Computed values

reaction Mo((CH3)3CN)2(N(CH3)2)2* → Mo((CH3)3CN)2(N(CH3)2)* + N(CH3)2* on Mo(110) precovered with 1.1 (CH3)3CN per nm², 1.75 nm² surface supercell by r2SCAN+rVV10//rev-vdW-DF2 (remark: the same calculation in rev-vdW-DF2 missed its lab check on clean surfaces' barriers; an adsorbed state may be short-lived; the barrier may be far too high, as the top wasn't joined to the reactant; no saddle, as the path falls straight to the products) => energy of the highest point on the proposed path relative to the adsorbed reactant 0.44 eV
Ru(0001) (clean surface), reaction MoCl5 → MoCl4* + Cl* at a full inhibitor layer of ethanol (bound by EtOH → C2H5O* + ½ H2; 5.7 per nm²), less one molecule per cell,, 1.57 nm² surface unit cell by r2SCAN+rVV10 (remark: not checked against measurements; the inhibitors move aside, over an unknown barrier) => final-state energy with products adsorbed, relative to reactants at infinite separation -4.53 eV
a-InGaZnO4 (cooling rate 3 K/ps), O atom (bonded to 1 In, 1 Ga and 2 Zn; 3.09 Å from the defect) at an O vacancy holding one H (charge +1; as H on metal; the missing O was bonded to 1 Ga and 3 Zn; nearest metals Ga at 1.8 Å, Zn at 1.9 Å, Zn at 2.9 Å, Zn at 3.1 Å and Ga at 3.3 Å) by HSE06 on r2SCAN geometries (remark: such values missed their lab check; a learned potential made the glass; includes a lasting rearrangement of the glass) => ¹⁷O NMR quadrupolar coupling parameter C_Q 2.69 MHz
α-quartz silicon(IV) oxide (space group P3221), tin–hydrogen complex (Sn(Si)–H(i)), charge 0, spin 1/2, about C1 symmetry, nucleus: O with 1 Si at 1.60 Å and 1 Sn at 2.01 Å, 2.01 Å from the atom with the most spin by r2SCAN on HSE06 geometries (remark: in a test radical the isotropic part was over 25% off the all-electron value) => isotropic ¹⁷O HFCC -77.2 MHz, oxygen-17 anisotropic hyperfine constant b, defined by A∥ = a + 2b -22.6 MHz